Simulation summary

[PBEsol+DMFT] wurtzite MgTe, substitutional Cr on the Mg site (CrMg), 1/18 substitution: maximum dynamically screened moment of a d shell in the paramagnetic state = 4.029 Bohr magnetons, maximum instantaneous local moment of a d shell = 4.096 Bohr magnetons